At the HSE06//r²SCAN+rVV10 level, the removal of one surface atom as SiF4(g) on 4H-SiC(000-1), with one H on each top C atom, after replacing 6.1 H per nm² by F (0.98 nm² cell) (remark: not checked against measurements; a rebuilt layer, which a real surface needn't reach; an upper bound; on the hexagonally stacked one of this polytype's two terraces) shows an energy cost of removal at the easiest site found, with any ligands abstracted from the surface of 8.61 eV.
At the rev-vdW-DF2//r²SCAN+rVV10 level, the removal of one surface atom as NO(g) on initially bare (100) surface of ZrN after N→O exchange of 1.2 per nm² (0.84 nm² supercell) (remark: not checked against measurements; an upper bound) shows an energy cost of removal at the easiest site found, with any ligands abstracted from the surface of 10.13 eV.
At the rev-vdW-DF2//r²SCAN+rVV10 level, the removal of one surface atom as HfF4(g) on fluorinated monoclinic HfO2(001) with a bridging F coverage of 7.6 per nm², in which 0.9 O per nm² have been replaced by 2 F each (1.05 nm² supercell) (remark: not checked against measurements; a rebuilt layer, which a real surface needn't reach; an upper bound; the starting surface has a lower form) shows an energy cost of removal at the easiest site found, with any ligands abstracted from the surface of 4.43 eV.
According to RPBE//r²SCAN+rVV10, the removal of one surface atom as CCl(g) on initially bare diamond(100), with symmetric dimers (2×1), after adsorbing 7.9 HCl per nm² (1.01 nm² supercell) (remark: not checked against measurements; an upper bound; r2SCAN+rVV10's magnetism here may be an artefact) has an energy cost of removal at the easiest site found, with any ligands abstracted from the surface of 7.81 eV.
At the r²SCAN+rVV10 level, the removal of one surface atom as GaF3(g) on GaN (10-10) slab with every top Ga bonded to one F and every top N to one H, after 2.0 N/nm² were exchanged, each N for 3 F (0.99 nm² supercell) (remark: not checked against measurements; a rebuilt layer, which a real surface needn't reach; an upper bound) shows an energy cost of removal at the easiest site found, with any ligands abstracted from the surface of 2.20 eV.
At the RPBE//r²SCAN+rVV10 level, the removal of one surface atom as GeF(g) on Ge(100)-(2×1), with one OH and one H on each dimer, and every OH on the same side of the row, after replacing 1.6 OH per nm² by F (1.28 nm² cell) (remark: not checked against measurements; an upper bound) shows an energy cost of removal at the easiest site found, with any ligands abstracted from the surface of 3.65 eV.
According to HSE06//r²SCAN+rVV10, the removal of one surface atom as SiF2(g) on Si(111), with one H on each top Si atom, after adsorbing 5.2 HF per nm² (1.15 nm² cell) (remark: not checked against measurements; a rebuilt layer, which a real surface needn't reach; an upper bound) has an energy cost of removal at the easiest site found, with any ligands abstracted from the surface of 1.82 eV.
At the rev-vdW-DF2//r²SCAN+rVV10 level, the removal of one surface atom as PF3(g) on InP(110) + 2.7 F/nm² (adsorbed on the bare surface) (1.47 nm² supercell) (remark: not checked against measurements; a rebuilt layer, which a real surface needn't reach; an upper bound) shows an energy cost of removal at the easiest site found, with any ligands abstracted from the surface of 1.10 eV.